{"formula": "Sc4NiIr2", "sg": "R-3m", "xc": "r2SCAN, for the best-conducting or the mean polarisation", "remark": "above a zero of ε1 at 0.86 eV that is too damped to count", "energy of the lowest plasmon for the best-conducting or the mean polarisation [eV]": 11.85}
{"formula": "Pr2CdSn4", "sg": "Pnma", "xc": "r2SCAN, for the best-conducting or the mean polarisation", "energy of the lowest plasmon for the best-conducting or the mean polarisation [eV]": 12.89}
{"formula": "CaAlZr6N8", "sg": "R3m", "xc": "r2SCAN, for the best-conducting or the mean polarisation", "energy of the lowest plasmon for the best-conducting or the mean polarisation [eV]": 2.58}
{"formula": "AgZnSe2", "sg": "P-4m2", "xc": "r2SCAN, for the best-conducting or the mean polarisation", "energy of the lowest plasmon for the best-conducting or the mean polarisation [eV]": 1.97}
{"formula": "LiPd2Al4", "sg": "Fd-3m", "xc": "r2SCAN, for the best-conducting or the mean polarisation", "energy of the lowest plasmon for the best-conducting or the mean polarisation [eV]": 2.40}
{"formula": "AlB2-type magnesium diboride", "sg": "P6/mmm", "case": "wavelength: 633, thickness: 10", "xc": "r2SCAN, for the best-conducting or the mean polarisation", "remark": "above a zero of ε1 at 2.34 eV that is too damped to count", "energy of the lowest plasmon for the best-conducting or the mean polarisation [eV]": 20.09}
{"formula": "Ca4DyO5", "sg": "I4/m", "xc": "r2SCAN, for the best-conducting or the mean polarisation", "energy of the lowest plasmon for the best-conducting or the mean polarisation [eV]": 2.04}
{"formula": "Sr3LaNi4H12", "sg": "Im-3m", "xc": "r2SCAN, for the best-conducting or the mean polarisation", "energy of the lowest plasmon for the best-conducting or the mean polarisation [eV]": 1.36}
{"formula": "Li17Mg5Pd7Ge7Te4", "sg": "R3m", "case": "wavelength: 633, thickness: 10", "xc": "r2SCAN+rVV10, for the best-conducting or the mean polarisation", "energy of the lowest plasmon for the best-conducting or the mean polarisation [eV]": 2.07}
{"formula": "BaMg2Zn4", "sg": "I4/mmm", "xc": "r2SCAN, for the best-conducting or the mean polarisation", "energy of the lowest plasmon for the best-conducting or the mean polarisation [eV]": 11.31}
{"formula": "CaTm5MgS8", "sg": "Cmc21", "xc": "r2SCAN, for the best-conducting or the mean polarisation", "energy of the lowest plasmon for the best-conducting or the mean polarisation [eV]": 1.94}
{"formula": "Nb2O3N", "sg": "Imm2", "xc": "r2SCAN, for the best-conducting or the mean polarisation", "energy of the lowest plasmon for the best-conducting or the mean polarisation [eV]": 2.03}
{"formula": "YZr6N8", "sg": "Fm-3m", "xc": "r2SCAN, for the best-conducting or the mean polarisation", "remark": "above a zero of ε1 at 1.68 eV that is too damped to count", "energy of the lowest plasmon for the best-conducting or the mean polarisation [eV]": 14.56}
{"formula": "LiZrSe2", "sg": "I4_1/amd", "case": "wavelength: 555, thickness: 200", "xc": "PBEsol, for the best-conducting or the mean polarisation", "energy of the lowest plasmon for the best-conducting or the mean polarisation [eV]": 1.48}
{"formula": "PdPt2Al6", "sg": "P-3m1", "case": "wavelength: 532, thickness: 10", "xc": "PBEsol, for the best-conducting or the mean polarisation", "energy of the lowest plasmon for the best-conducting or the mean polarisation [eV]": 2.80}
{"formula": "La2YO4", "sg": "Fd-3m", "xc": "r2SCAN, for the best-conducting or the mean polarisation", "remark": "above a zero of ε1 at 1.21 eV that is too damped to count", "energy of the lowest plasmon for the best-conducting or the mean polarisation [eV]": 10.98}